Cd4MgZnSe5Te [Cm] (-3% biaxial strain in the (001) plane, other dimensions held) was studied in HSE06 hybrid DFT, where its calculated lowest direct bandgap equals 1.758 eV, its energy relative to the unstrained structure equals 18.61 meV atom⁻¹ and its mean in-plane stress σ_∥ (positive = tensile) equals -3.694 GPa.
Ca2Zn2AsS2Cl [Imm2] was studied in r2SCANh, where its calculated lowest direct bandgap equals 1.536 eV.